At the DFT-r2SCAN level, scheelite-type hafnium germanate shows an isotropic average of the static dielectric tensor of 16.0, an average polar phonon energy of 72 meV and an average phonon energy of 51 meV.

At the PBEsol+U level, CrTaNbO₆ [P4₂nm] shows a high-frequency dielectric constant of 6.80, a phonon contribution to the static permittivity of 20.3, an index of refraction (n) of 2.61, a birefringence of 0.181, an electronic zero-frequency reflectivity R(0) of 0.199 and an αe of 15.8 Å³ per formula unit.

At the HSE06 + spin-orbit coupling level, electron transport in CaAgInF₆ [P4₂nm] shows a thermopower at 900 K for a doping level of 1e+18 cm⁻³ of -562 μV K⁻¹, a thermopower at 900 K for a doping level of 1e+19 cm⁻³ of -365 μV K⁻¹ and a thermopower at 900 K for a doping level of 1e+20 cm⁻³ of -180 μV K⁻¹.

According to HSE06 + spin-orbit coupling, CuZn₂GaTe₄ [I4̄2m] has an undoped a-axis Seebeck coefficient at 900 K of -232 μV K⁻¹ and a Seebeck coefficient Sc of the undoped material at 900 K of -29 μV K⁻¹.

According to r2SCAN+rVV10, zinc phosphorus trisulfide (Zn₂P₂S₆) [R3̄] (at 300 K) has a force from third-order IFCs as % of that from second-order IFCs at classical thermal displacements of 15, a 100 × τ_4ph⁻¹/τ_total⁻¹ for heat-carrying modes of 11 and a percentage of κ_lat carried by phonon coherences of 15.

According to r2SCAN+U+rVV10, V(BF4)2 [C2/m] has a vib. free energy (50 K) of 85 meV/atom, a vib. free energy (100 K) of 82 meV/atom, a vib. free energy (200 K) of 72 meV/atom, a vib. free energy (298 K) of 55 meV/atom, a vib. free energy (600 K) of -29 meV/atom and a vib. free energy (1000 K) of -193 meV/atom.

According to r2SCAN+rVV10 and r2SCAN, ordered GeSe₀.₂₅S₀.₇₅ [P1̄] has a position of the strongest Raman peak of 192 1/cm, a percentage contribution of the strongest mode to the total integrated Raman intensity of 26, a Raman scattering efficiency S of the strongest mode of 13000 ×10⁻⁹ per cm per sr, a sum of the scattering efficiencies of all Raman lines of 50000 ×10⁻⁹ per cm per sr and an average electronic permittivity εel of 11.21.

At the DFT-r2SCAN level, LaAl₃(BO₃)₄ [R32] (at 600 K) shows a 50% thermal conductivity accumulation frequency at 100 nm grain size of 128 1/cm and a 90% thermal conductivity accumulation frequency at 100 nm grain size of 351 1/cm.